Computed values

| Crystal | Case | Theory | Remark | Core-level In 3d binding-energy shift (relative to its element's mean in the defect-free film) [eV] |
|---|---|---|---|---|
| low-density amorphous InGaZnO4 (4.75 g/cm³) | In atom (neighbours O at 2.03, 2.08, 2.10 and 2.44 Å; H at 1.78 Å; nearest metal Zn at 2.90 Å; 1.78 Å from the defect) at an O vacancy holding one H (charge +1; as H on metal; the missing O was bonded to 1 In, 1 Ga and 1 Zn; nearest metals Zn at 1.8 Å, Ga at 2.2 Å, In at 2.2 Å, Ga at 3.2 Å and Zn at 3.7 Å) | LAK ΔSCF on r2SCAN geometries | not checked against measurements; a learned potential made the glass; without the cell's charged background, about 0.2 eV higher per unit of positive charge | 0.25 |